{"formula": "tetragonal CaAg2SiTe4", "sg": "No. 121", "xc": "DFT (PBEsol)", "mean electron mass [electron masses]": 0.16}
{"formula": "orthorhombic Ta2Nb2AsN3", "sg": "No. 25", "case": "+1.6% biaxial strain parallel to (001), zero out-of-plane strain", "xc": "DFT (PBEsol)", "remark": "without LO-TO splitting", "top optical phonon [cm⁻¹]": 527}
{"formula": "LaCu2P2", "sg": "I4/mmm", "xc": "PET-OMat-S (machine-learned potential)", "volume [Å³ per atom]": 17.0}
{"formula": "cubic Cs2NaIrCl6", "sg": "No. 225", "xc": "DFT-LDA", "remark": "doubtful: it includes the strain energy of another functional's geometry", "energy of formation [eV per atom]": -1.59}